Computed values

compound; space group; functional; volume per atom [A^3/atom]
O4RuTi; I41md, no. 109; MACE-MPA-0 (machine-learned potential); 10.8